gaseous acnac⁻, singlet, anion of: the neutral radical of the 4-methylamino-3-penten-2-onato ligand
functional: ωB97X-D3(BJ)
least positive CH3 fragment charge (Hirshfeld): -0.06 e
most positive stockholder (Hirshfeld) charge on a single CH3 moiety: -0.03 e
Hirshfeld charge of the nitrogen atom: -0.32 e
min. Hirshfeld charge, single C atom (no C–H bond): 0.00 e
highest Hirshfeld net atomic charge on one carbon with no bonded hydrogen neighbours: 0.03 e
Hirshfeld charge of the CH group: -0.20 e

gaseous nacnac⁻, singlet, anion of: the neutral radical of the N,N'-dimethyl-2,4-pentanediiminato ligand
functional: ωB97X-D3(BJ)
least positive CH3 fragment charge (Hirshfeld): -0.04 e
most positive stockholder (Hirshfeld) charge on a single CH3 moiety: -0.03 e
Hirshfeld q_min(N): -0.33 e
most positive N net atomic charge by Hirshfeld partitioning: -0.29 e
min. Hirshfeld charge, single C atom (no C–H bond): -0.01 e
highest Hirshfeld net atomic charge on one carbon with no bonded hydrogen neighbours: 0.00 e